Computed values

Crystal & System & Functional & Remark & BE(Pt 4f7/2) relative to the Fermi edge with single-line experimental calibration [eV] & ΔBE(Pt 4f7/2) vs. the substrate peak [eV] & Initial-state part of BE(Pt 4f7/2) − BE(substrate Pt 4f7/2) [eV] & Relaxation contribution to the Pt 4f7/2 chemical shift with respect to the substrate peak [eV] \\
\hline
clean Pt(111) surface & surface Pt atom (bonded to 9 Pt, and to N and Ti of the adsorbate; 0.2 Å above the adsorbate-free surface's top heavy atom; one of 2 alike) beside the adsorbed product of the step Ti(NMe2)4 → Ti(NMe2)3* + NMe2*, θ = 0.94 nm⁻² & r²SCAN ΔSCF on r²SCAN+rVV10 geometries & its lab check passed, but had no case like this; the program warned about the relaxation's electronic state; the product may have lower forms & 71.43 & 0.37 & 0.25 & 0.12 \\